Simulation summary

Crystal; Symmetry; Case; Functional; Remark; E_surf [J m⁻²]
SnPd6Mg5; P2/m; (001) slab, 6.6 Å film; SevenNet-0 (machine-learned potential); doubtful; 1.16
MoTiHf2N2; Amm2; (010) slab, 7.5 Å film; DFT-HSE06; doubtful: it includes the strain energy of another functional's geometry; 2.65
Mg2SeTe; P4/mmm; (110) slab, 17.1 Å film; DFT-r2SCAN; -; 0.23
tetratantalum hafnium pentacarbide; I4/m; (001) slab, 4.5 Å film; PET-OMAD-S (machine-learned potential); -; 1.82
W2IrRh; P4/mmm; (110) surface, 7.7 Å film; PET-OMat-S (machine-learned potential); -; 3.11
ScNbO4; C2/m; (100) surface, 12.3 Å film; DFT-r2SCAN; -; 1.10
IrCo2Pt; R-3m; (11-20) surface, 6.6 Å film; SOGGA; doubtful: it includes the strain energy of another functional's geometry; 2.83
WSTe; F-43m; (001) slab, 10.2 Å film; DFT-HSE06; doubtful: it includes the strain energy of another functional's geometry; 0.36
GaCu2Ca2; C2/c; (010) slab, 11.1 Å film; DFT-r2SCAN; -; 0.91
Bi3La; I4/mmm; (100) slab, 4.7 Å film; DFT-r2SCAN; -; 0.53
YbIr; Pm-3m; (110) surface, 11.6 Å film; DFT-HSE06; doubtful: it includes the strain energy of another functional's geometry; 1.24
ZnCdSeTe; Cc; (010) slab, 17.2 Å film; DFT-PBEsol; -; 0.33
Rh5Ti4Sc; P4/mmm; (110) slab, 8.4 Å film; HSE12s; doubtful: it includes the strain energy of another functional's geometry; 1.85
MoRu3Al2; P4/mmm; (101) surface, 8.5 Å film; DFT-r2SCAN; -; 2.95
NiRhLaSi2; P4/nmm; (100) slab, 6.1 Å film; MACE-MPA-0 (machine-learned potential); -; 1.33
Ru3Ta2; I4/mmm; (110) slab, 4.5 Å film; DFT-PBEsol; -; 2.41